beryllium magnesium sulfide (BeMg3S4) (No. 121)
functional: GW (G0W0 from r2SCAN)
computed band gap: 5.17 eV

Ga7P2As3Sb2 (R3m)
functional: PBEsol
elastic constant C44: 35.05 GPa
Poisson's ratio (Hill average): 0.257
Vickers hardness (empirical estimate): 5.740 GPa
longitudinal speed of sound in a polycrystal: 4.756 km/s
transverse speed of sound in a polycrystal: 2.722 km/s
elastic Debye temperature: 314.1 K

Ag2InGaSe2Te2 (C2), +3% biaxial strain in the (001) plane
functional: r2SCAN
energy relative to the unstrained cell: 12.03 meV/atom
mean in-plane stress, positive in tension: 2.162 GPa

AlBiCl6 (P312)
functional: mTASK
remark: doubtful
mean electron mass: 2.46 electron masses

Al1 Ir3 Mn3 Ta3 Tl2 (No. 44)
functional: TM
computed band gap: 0.15 eV

FeNi4 (Immm)
functional: PBEsol
energy of formation: -0.03 eV per atom

ordered Hf0.75Zr0.25Se2 (No. 164), at 1 gigapascals
functional: PBE0-1/3
computed band gap: 1.98 eV

CsGaSbH (P3m1)
functional: LDA
mean electron mass: 0.06 electron masses

Fe3Ge (Pm-3m), -3% uniaxial strain along [111]
functional: BEEF-vdW
remark: without LO-TO splitting
top optical phonon: 292 cm⁻¹

TaWMo4 (P-3m1)
functional: r2SCAN
resistivity from phonons at 300 K (in the basal plane): 5.019 μΩ cm
resistivity from phonons at 300 K (along c): 4.581 μΩ cm
electron-phonon coupling constant λ: 0.266
electrons' mean free path at 300 K: 18.10 nm

Sr2Pb4Sb3As (Cm)
functional: MACE-MPA-0 (machine-learned potential)
volume: 35.7 Å³ per atom

MgTe (F-43m)
functional: r2SCAN
mean lattice thermal conductivity at 300 K: 18.75 W/(m K)
mean lattice thermal conductivity at 300 K with a single isotope of each element: 19.89 W/(m K)

As2 Ba1 P1 (No. 12)
functional: r2SCAN
mean electron mass: 0.42 electron masses

potassium silver iridium hydride (K2AgIrH6) (No. 164)
functional: PBEsol
mean electron mass: 0.67 electron masses

ordered Cd0.5Hg0.5Se (No. 122)
functional: r2SCAN
volume: 29.3 Å³ per atom

intermetallic PdInSn (No. 216)
functional: PET-OMAD-S (machine-learned potential)
longitudinal speed of sound in a polycrystal: 3.684 km/s
transverse speed of sound in a polycrystal: 1.705 km/s
elastic Debye temperature: 205.1 K